First-principles data

Calculations on TiMo3(010) [P21/m] (4.4 Å thick film) with DFT-LDA (remark: doubtful: it includes the strain energy of another functional's geometry) yield a surface energy of 3.1 J/m².

Calculations on MgZnO2(100) [P-4m2] (8.1 Å thick film) with rigid-ion Morse (force field) yield a surface energy of 1.3 J/m².

With DFT-LDA, we obtain for rock-salt NpN(001) (4.8 Å thick film) a surface energy of 1.7 J/m².

With vdW-DF3-opt2, we obtain for the (110) surface of W2Mo13 [P-1] (8.4 Å film) (remark: doubtful: it includes the strain energy of another functional's geometry) a surface energy of 3.6 J/m².

Calculations on the (110) surface of Fr2RbLuF6 [Fm-3m] (10.2 Å film) with HSE yield a surface energy of 0.2 J/m².

With GGA-PBEsol, we obtain for the (001) surface of In2VO5 [Cmcm] (15.4 Å film) a surface energy of 0.7 J/m².

Calculations on Y3Co2Zn(110) [P4/mmm] (9.4 Å thick film) with GGA-PBEsol yield a surface energy of 1.3 J/m².

Calculations on Sc2HfIr3(101) [P4/mmm] (11.9 Å thick film) with TM (remark: doubtful: it includes the strain energy of another functional's geometry) yield a surface energy of 2.6 J/m².

With MACE-MPA-0 (machine-learned potential), we obtain for Pd2NiSn4(10-11) [R-3m] (3.6 Å thick film) a surface energy of 0.6 J/m².

Calculations on Sc2Pt3Sn(10-10) [P-3m1] (4.0 Å thick film) with r²SCAN+SOC (remark: doubtful: it includes the strain energy of another functional's geometry) yield a surface energy of 1.3 J/m².

In the lab, Fe (α (bcc), Im-3m) shows a mean surface energy of 2.2 J/m². With GGA-PBEsol, we obtain for bcc Fe(110) (5.9 Å thick film) a surface energy of 2.9 J/m².

Calculations on CsRb4I5(001) [Immm] (13.0 Å thick film) with GGA-PBEsol yield a surface energy of 0.2 J/m².